Simulation summary

Compound & Symmetry & Functional & Result \\
\hline
CrO$_2$Cl$_2$ & P2$_1$ & r2SCAN+rVV10 & calculated minimum direct band gap 2.56 eV \\
La$_3$ScAl$_2$O$_9$ & P$\bar{3}$m1 & HSE06 hybrid DFT & calculated minimum direct band gap 4.78 eV; calculated fundamental gap including spin–orbit effects 4.58 eV \\
C6H2Br2ClF & P21/c & HSE06 hybrid DFT & calculated minimum direct band gap 4.82 eV; calculated fundamental gap including spin–orbit effects 4.67 eV \\
TlBiF6 & P-31c & HSE06 hybrid DFT & calculated minimum direct band gap 4.16 eV; calculated fundamental gap including spin–orbit effects 3.75 eV; calculated SOC-corrected minimum direct gap 3.96 eV \\
Ca2HfZrO6 & P21/c & HSE06 hybrid DFT & calculated minimum direct band gap 5.86 eV; calculated fundamental gap including spin–orbit effects 5.83 eV; calculated SOC-corrected minimum direct gap 5.83 eV \\
C$_2$H$_8$I$_2$N$_4$S$_2$ & C2/c & HSE06 hybrid DFT & calculated minimum direct band gap 3.24 eV; calculated fundamental gap including spin–orbit effects 3.03 eV; calculated SOC-corrected minimum direct gap 3.06 eV \\
CsZnGaBr$_4$ & P2$_1$/m & HSE06 hybrid DFT & calculated minimum direct band gap 4.01 eV; calculated fundamental gap including spin–orbit effects 3.96 eV \\
RbTlS & P3m1 & HSE06 hybrid DFT & calculated minimum direct band gap 2.24 eV; calculated fundamental gap including spin–orbit effects 2.11 eV; calculated SOC-corrected minimum direct gap 2.16 eV \\
CaWO$_4$ & P2/c & HSE06 hybrid DFT & calculated minimum direct band gap 5.14 eV; calculated fundamental gap including spin–orbit effects 4.95 eV; calculated SOC-corrected minimum direct gap 5.12 eV \\
PbCd$_2$F$_8$ & I$\bar{4}$2m & r2SCAN meta-GGA & calculated minimum direct band gap 2.71 eV; calculated fundamental gap including spin–orbit effects 2.26 eV \\
CdH$_2$P$_2$O$_7$ & C2/c & HSE06 hybrid DFT & calculated minimum direct band gap 6.51 eV; calculated fundamental gap including spin–orbit effects 6.51 eV \\
Rb$_3$KCu$_2$P$_2$ & Pm & r2SCAN+rVV10 & calculated minimum direct band gap 1.27 eV \\